Simulation summary

1. clean GaSb(110), reaction As(CH3)3(g) → As(CH3)2* + CH3* (dissociative adsorption; As(CH3)2 goes to the Sb atom and CH3 to the Ga atom) at two bonded surface atoms (bare Ga and bare Sb), 1.58 nm² cell: r²SCAN+rVV10 (remark: this method missed its lab check on barriers; a lower path may exist; one fragment hasn't reached its own site) energy barrier measured from the adsorbed state 2.34 eV, apparent barrier referenced to separated reactants 1.22 eV
2. monoclinic HfO2 (space group P21/c), Ba on Hf's site next to a vacancy of O, in its lowest form at each charge: DFT (r2SCAN) (remark: not checked against measurements) (0/-1) thermodynamic transition level above the valence band edge 3.91 eV, pressure coefficient of ε(0/-1) − EV 17 meV/GPa, d(EC − ET)/dp, 0/-1 level -11 meV/GPa
3. monoclinic Ga2O3, Al_Ga-Be_Ga pair, charge +1, spin 1, on the Ga site with 4 O at a mean 1.84 Å and the Ga site with 6 O at a mean 2.00 Å, about C1 symmetry, nucleus: Ga with 4 O at 1.81 to 1.93 Å, 3.37 Å from the atom with the most spin: PBEsol on HSE06 geometries (remark: the sign means little, as η is near 1) e²qQ/h for ⁶⁹Ga 26.0 MHz
4. amorphous In-Ga-Zn oxide (In:Ga:Zn = 1:1:2), H atom (neighbours Ga at 1.55 Å (which has 3 O), Zn at 2.01 Å (4 O); nearest O at 2.41 and 2.74 Å) at an O vacancy holding one H (charge 0; as H on metal; the missing O was bonded to 2 Ga and 1 Zn; nearest metals Ga at 1.5 Å, Zn at 2.0 Å, In at 3.0 Å, Zn at 3.2 Å and Zn at 3.3 Å): DFT (r2SCAN) (remark: a learned potential made the glass; this form is never the stable one in HSE06) spin-up minus spin-down s-electron count in the atomic PAW sphere 0.004 electrons
5. amorphous In-Zn oxide (In:Zn = 1:3), O atom (bonded to 2 In and 2 Zn; 3.20 Å from the defect) at interstitial H (charge -1; as H on metal; nearest metals Zn at 1.6 Å, Zn at 1.9 Å, In at 2.2 Å, Zn at 3.0 Å and Zn at 3.1 Å): DFT (r2SCAN) (remark: not checked against measurements; a learned potential made the glass; usually not the lowest form at this charge; without the cell's charged background, about 0.2 eV higher per unit of positive charge; with the core hole its sign may differ) initial-state contribution to the O 1s binding energy shift from the average over O atoms in the defect-free film 0.01 eV, initial-state contribution to the O 1s binding energy shift, referenced to the same atom with no defect present -0.14 eV
6. CHCHCCHCHCC on Al-terminated NiAl(100): rev-vdW-DF2 q_Bader(ads) -4.71 e, ΔΦ_ads at an area of 1.0 nm² per adsorbate -0.22 eV, highest unscaled harmonic adsorbate frequency ω_max 2983 cm⁻¹
7. wurtzite AlN (space group P63mc), B on Al's site next to Hf on Al's site, charge 0, spin 1/2, about C1 symmetry, nucleus: Al with 4 N at 1.85 to 1.90 Å, 3.26 Å from the atom with the most spin: DD-PBE0 on HSE06 geometries (remark: the isotropic part lacks core polarization) isotropic ²⁷Al HFCC 48.8 MHz, b(²⁷Al) = (A∥ − A_iso)/2 2.42 MHz
8. 2H-MoS2, Cl_S-O_S pair, 2H, expt. lattice constants, q = 0, Cs defect symmetry: hybrid DFT (HSE06) mean separation of the defect's oxygen atom from 3 neighbouring molybdenum atoms 2.040 Å
9. amorphous In-Ga-Zn oxide (In:Ga:Zn = 2:3:1), O atom (bonded to 1 In and 2 Ga; 2.30 Å from the defect) at interstitial H (charge +1; as a hydroxyl; nearest metals Ga at 2.4 Å, In at 2.5 Å, Ga at 2.5 Å, Ga at 2.8 Å and Ga at 3.0 Å): LAK on r²SCAN geometries (remark: such values missed their lab check; a learned potential made the glass; includes a lasting rearrangement of the glass) oxygen-17 quadrupolar coupling C_Q 5.13 MHz
10. V(SO4)(H2O)5⁺ (aq), octahedral, triplet, ligand bound by 1 sulfuryl O; ligand, in any protonation state: sulfate: B3LYP-D4/C-PCM with no outer waters highest harmonic frequency 3808 cm⁻¹
11. Si-Si bond cleavage in Si(OH)3-SiH(SiH3)2 (a cluster model of silicon) by HF2⁻ in aqueous solution, 1 M etchant, 3 more waters treated explicitly, associative channel: ωB97M-V/SMD//B3LYP-D4 (remark: this method missed its lab check) ΔE_elec of the reactant complex vs. separated reactants -57.1 kJ mol⁻¹, ΔE_elec of TS1 (Si-F formation) vs. separated reactants -22.5 kJ mol⁻¹, ΔEel (separated reactants → INT1 adduct) -46.9 kJ mol⁻¹, TS2 electronic energy referenced to the free reactants (Si-Si bond-breaking step) -26.6 kJ mol⁻¹, electronic energy ΔE of intermediate 2 (after bond scission, with a new group bound to the centre) referenced to the free reactants -63.5 kJ mol⁻¹, ΔE(TS3, H transfer) relative to isolated reactants -44.8 kJ mol⁻¹
12. the gas-phase dissociative ionization e⁻ + BH2(NMe2) → BH2 + NMe2⁺ (rearranged) + 2 e⁻: ωB97M-V//ωB97X-D3(BJ) (remark: not checked against measurements) Eth (thermochemical, 0 K) 11.45 eV
13. Ru2Al3 (space group I4/mmm, #139), Ta diffusion by exchange with a vacancy, Al-site substitutional–vacancy pair, vacancy also on the Al site: DFT (r2SCAN) (remark: not checked against measurements; a lower, disordered structure isn't counted; activation energies built on it missed their lab check) migration energy in the (001) plane 1.53 eV, upper-bound activation energy for migration in three dimensions 4.11 eV, maximum saddle-point energy of the dopant-moving jumps, with the lowest dopant–vacancy pair as zero 1.53 eV
14. CuCl(110), reaction Cu* + Cl* + NMe3(g) → Cu vacancy + CuCl(NMe3)(g) at a top Cu atom (originally bonded to 3 Cl), in-plane supercell area: 1.60 nm2: rev-vdW-DF2//r²SCAN+rVV10 (remark: not checked against measurements; the whole slab distorted, so it may not be the real surface) overall reaction energy per removed atom 0.63 eV
15. otherwise clean Ge(001)-2×1 with an in-plane strain of +1.5%, reaction SiH3* → SiH2* + H* (decomposition of an adsorbed fragment; the group's H moves to a surface Ge atom that is three or more bonds from its site, and its Si atom bonds to a surface Ge atom that is two bonds from its site) at the two atoms of one dimer (Ge-SiH3 and Ge-H), 2.64 nm² simulation cell: RPBE//r²SCAN+rVV10 (remark: not checked against measurements) ΔEr (product at best site found) 0.08 eV
16. SiCl3 on PF3-precovered (1.9 nm⁻²) Ni-terminated δ-Ni2Si(100), b<a<c, periodic surface cell of 1.05 square nanometres: rev-vdW-DF2 (remark: this method missed its lab check on clean surfaces) formation energy referenced to gas-phase HCl, SiH4 and H2 -4.01 eV, E_ads − E_ads(clean surface), positive if weaker -0.05 eV
17. MoSi2 (space group I4/mmm, #139), In interstitial migration: RPBE on r²SCAN geometries (remark: not checked against measurements; a lower, disordered structure isn't counted) migration energy in the (001) plane 1.89 eV, upper-bound activation energy for migration in three dimensions 3.38 eV
18. hydroxylated hexagonal La2O3(0001) surface with 10.0 OH/nm², band of the O-H stretch of weakly hydrogen-bonded OH bonded to two La (one mode per cell) at the reacting site before the step O-H* + MoO2Cl2 → O-MoO2Cl* + HCl, slab model with a cell area of 1.2 nm²: DFT (PBEsol) (remark: not checked against measurements; one of several forms of this termination) IR intensity per cell with the field normal to the surface 0.1 km/mol
19. subsurface interstitial N beneath the ferromagnetic Co(0001) surface, adsorbate density 4.2 N nm⁻² (2/cell), lowest-energy subsurface position of the weakest-bound atom for depths down to 2.15 Å, remaining adsorbates on the surface: BEEF-vdW on rescaled rev-vdW-DF2 geometries (remark: the same calculation in rev-vdW-DF2 missed its lab check on pure metals) energy relative to the N adatom 0.94 eV
20. bare WC(0001), ending in W, ordered monolayer of the phosphonic acid C8H19O3P (R-PO(OH)2 → RPO3H* + ½ H2, R = octyl), Γ = 3.9 molecules nm⁻², 2/cell: rev-vdW-DF2 (remark: this kind of calculation missed its lab check; such changes were mostly too negative) work function difference (coated minus uncoated) -2.72 eV
21. reaction Ir(CH2CHCHCH2)(Cp)* → Ir(CH2CHCHCH2)* + (Cp)* on Ir(211) precovered with 7.7 CO per nm², periodic surface cell of 1.82 square nanometres: rev-vdW-DF2 (remark: this method missed its lab check on clean surfaces' barriers; the barrier may be too high, as the path starts above the reactants' lowest state; the clean surface was searched harder than the layer; DFT didn't follow the whole path; the clean surface's value is doubtful; it binds differently on the clean surface) ΔΔE_TS (covered − clean, each vs. gas phase) 3.62 eV
22. gold at the coincidence-lattice interface of molybdenum (110) with the aluminum-terminated (0001) face of α-phase Al2O3, minimum-energy site, areal solute density 1/0.77 nm⁻², commensurate 11:4 surface cells, θ = 7.1°, ε(Al2O3) = 2.4%, -3.9%: DFT (r2SCAN) (remark: an idealized interface, with no sites tried inside the Al2O3) shortest Au–Al interatomic distance involving the solute 2.72 Å, shortest Au–Mo interatomic distance involving the solute 2.79 Å, shortest Au–O interatomic distance involving the solute 3.24 Å, net Bader charge of the Au solute -1.40 e, Au solute Voronoi volume 18.4 Å³
23. reaction Al(N(CH3)2)I* → AlI* + N(CH3)2* on Al/Cu-terminated θ-CuAl2(101): harmonic transition-state theory on rev-vdW-DF2 (remark: this method missed its lab check on barriers) log10 of the rate constant of the forward reaction in s⁻¹ at 200 °C 6.4, log10 of the rate constant of the forward reaction in s⁻¹ at 300 °C 7.6, log10 of the rate constant of the forward reaction in s⁻¹ at 400 °C 8.5, common logarithm of the rate constant of the back reaction in s⁻¹ per site, at 300 °C and unit coverages 8.8
24. CrO2Cl2 + N2H4 → CrO(NH2NH)(OH)Cl2 (addition, gas phase): r²SCAN-D4 on a saddle from the learned potential OrbMol-v2 (remark: not checked against measurements; DFT didn't confirm this saddle) singlet transition-state energy without ZPE relative to the free reactants 50.3 kJ mol⁻¹
25. zinc-blende AlAs (space group F-43m), interstitial Au, in the lowest form on its migration path: DFT (r2SCAN) (remark: a rival form or path lies close; not checked against measurements) charge-state +1 relaxation volume, Fermi level pinned to the valence band edge 19.0 Å³, relaxation volume in charge state +1 with the Fermi level at the conduction band minimum 15.8 Å³
26. a shorted capacitor of polar (Pca21) Hf0.5Zr0.5O2 (001) between Si-ended CoSi2(001) electrodes, 8 cation planes thick, ordered alloy, fluorite-type CoSi2 strained to fit the film, abrupt single-domain model, polarization counted from cubic fluorite, with 1/2 O added and 1/2 H added for each outermost cation at its top interface, polarized away from the top interface, planes counted from the interface that the polarization points away from: r²SCAN+rVV10 (remark: not checked against measurements; the electrode is strained by up to 5.1%; an electrode reconstructed) out-of-plane component of the cation–anion relative polar displacement for cation layer 1 0.17 Å, out-of-plane component of the cation–anion relative polar displacement for cation layer 2 0.23 Å, out-of-plane component of the cation–anion relative polar displacement for cation layer 3 0.25 Å, out-of-plane component of the cation–anion relative polar displacement for cation layer 4 0.25 Å, out-of-plane component of the cation–anion relative polar displacement for cation layer 5 0.25 Å, out-of-plane component of the cation–anion relative polar displacement for cation layer 6 0.26 Å
27. Si(111), with one OH on each top Si atom, ordered monolayer of the aminosilane C16H37NSi (O-H* + R-SiMe2(NMe2) → O-SiMe2R* + HNMe2, R = dodecyl), Γ = 3.13 molecules nm⁻², 2/cell: rev-vdW-DF2 (remark: this kind of calculation missed its lab check; such changes were mostly too negative; includes a rearrangement of the surface) vacuum level shift ΔE_vac on coating, excluding band bending -0.34 eV
28. gas-phase ion-pair formation e⁻ + SbH2(OSiMe3) → SbH2⁻ + OSiMe3⁺ (rearranged) + e⁻: r²SCAN-D4//ωB97X-D3(BJ) (remark: not checked against measurements) Eth (thermochemical, 0 K) 8.06 eV
29. clean Mo(110) surface, surface Mo atom (bonded to 10 Mo, and to O and C of the adsorbate; level with the adsorbate-free surface's top heavy atom; one of 3 alike) beside intact adsorbed Cr(CO)6, surface coverage 0.89 nm⁻²: r²SCAN ΔSCF on r²SCAN+rVV10 geometries (remark: its lab check passed, but had no case like this) Mo 3d5/2 core-level binding energy (CLBE, Fermi-level reference, aligned to one measured peak) 227.86 eV, EB(Mo 3d5/2) − EB(substrate Mo 3d5/2) -0.03 eV, Mo 3d5/2 BE shift from the substrate line (initial-state part only) 0.05 eV, final-state component of the Mo 3d5/2 CLS (referenced to the substrate line) -0.08 eV
30. near-interface interstitial H atom in the HfO2-on-GaAs(110) stack, 1.7 Å into the amorphous HfO2 from interface 2, the lower (110) face of GaAs against HfO2, bonded to 1 O at charge +1, bonded to 1 Ga + 1 Hf at charge -1: DFT (r2SCAN) (remark: one site in one model; the H stays a proton, with its electrons on the stack's own atoms; its depth differs with its charge; the same calculation in HSE06 missed its lab check) effective electron correlation energy, U_eff, of the defect in charge state 0 -1.30 eV
31. adsorbate-free RuO2(110), ordered monolayer of the thiol C18H38S (R-SH → RS* + H*, R = octadecyl, H* on a surface anion), Γ = 2.55 molecules nm⁻², 1/cell: optB88-vdW on rev-vdW-DF2 geometries (remark: not checked against measurements; r2SCAN+rVV10's magnetism here may be an artefact; noisy by about 0.05 eV) work function of the bare surface 5.75 eV
32. wurtzite GaN (space group P63mc), Cd on Ga's site next to a vacancy of N, charge +1, spin 1/2, about Cs symmetry, nucleus: N with 4 Ga at 1.90 to 1.97 Å, 3.65 Å from the atom with the most spin, mean of 2 alike: r²SCAN on HSE06 geometries (remark: this charge is never the stable one; in a test radical the isotropic part was over 25% off the all-electron value) ¹⁴N Fermi contact hyperfine constant 5.19 MHz, axial part b of the ¹⁴N hyperfine interaction (A∥ = a_iso + 2b) 1.70 MHz